First-principles data

We ran r2SCAN-D4//ωB97X-D3(BJ) on the gas-phase reaction e + Al(NCO) → Al⁺ + NCO + 2e (remark: not checked against measurements) and found that its thermochemical threshold energy at 0 K is 11.30 eV.
When the gas-phase dissociative electron attachment e⁻ + TaPhF4 → TaPhF3 + F⁻ is calculated with r2SCAN-D4//ωB97X-D3(BJ) (remark: not checked against measurements), the thermochemical threshold energy at 0 K is 2.93 eV.
We ran CCSD(T)//ωB97X-D3(BJ) on dissociative ionization of gaseous C2H3Cl by electron impact to give rearranged CHClCH⁺, neutral H and 2 outgoing electrons (parent molecule: chloroethylene) and found that its thermochemical threshold energy at 0 K is 12.80 eV.
When the gas-phase dissociative ionization e⁻ + Ge(OH)(dmap) → Ge(OH) + dmap⁺ (rearranged) + 2 e⁻ (dmap: 1-dimethylamino-2-propoxo) is calculated with ωB97M-V//ωB97X-D3(BJ) (remark: not checked against measurements), the thermochemical threshold energy at 0 K is 9.22 eV.
We ran B2GP-PLYP-D3(BJ)//ωB97X-D3(BJ) on gas-phase AsH3⁺ formation via e⁻ + ScCl3(AsH3) → ScCl3 + AsH3⁺ + 2e⁻ (remark: not checked against measurements) and found that its thermochemical threshold energy at 0 K is 10.59 eV.
We ran PBE0-D3(BJ)//ωB97X-D3(BJ) on the gas-phase dissociative ionization e⁻ + Zr(NEtMe)4 → Zr(NEtMe)3⁺ (rearranged) + NEtMe + 2 e⁻ (remark: not checked against measurements) and found that its thermochemical threshold energy at 0 K is 8.38 eV.
We ran PBE0-D3(BJ)//ωB97X-D3(BJ) on the gas-phase dissociative ionization e⁻ + GaMe(NMe3) → GaMe + NMe3⁺ + 2 e⁻ (remark: not checked against measurements) and found that its thermochemical threshold energy at 0 K is 8.04 eV.
When the gas-phase dissociative ionization e⁻ + SiH3(hfac) → SiH3⁺ + hfac + 2 e⁻ (hfac: hexafluoroacetylacetonato) is calculated with B2GP-PLYP-D3(BJ)//ωB97X-D3(BJ) (remark: not checked against measurements), the thermochemical threshold energy at 0 K is 12.30 eV.
When the formation of the CO⁺/Co(SiH3)⁻ ion pair in electron collisions with free Co(SiH3)(CO) molecules is calculated with ωB97M-V//ωB97X-D3(BJ) (remark: not checked against measurements; the double hybrid and the other functionals disagree; a ground state's spin is unsure), the thermochemical threshold energy at 0 K is 14.60 eV.
When the gas-phase dissociative ionization e⁻ + tfac → CH3C(O)CHCCF3⁺ (as loosely held pieces) + O + 2 e⁻ (parent molecule: the neutral radical of the trifluoroacetylacetonato ligand) is calculated with PBE0-D3(BJ)//ωB97X-D3(BJ) (remark: not checked against measurements), the thermochemical threshold energy at 0 K is 13.37 eV.
We ran PBE0-D3(BJ)//ωB97X-D3(BJ) on the gas-phase dissociative ionization e⁻ + C2F5CN → CF2CF2CN + F⁺ + 2 e⁻ (parent molecule: pentafluoropropionitrile) and found that its thermochemical threshold energy at 0 K is 22.57 eV.
When the gas-phase dissociative ionization e⁻ + FeCl(CO)4 → FeCl(CO)3 + CO⁺ + 2 e⁻ is calculated with PBE0-D3(BJ)//ωB97X-D3(BJ) (remark: not checked against measurements; a ground state's spin is unsure), the thermochemical threshold energy at 0 K is 15.02 eV.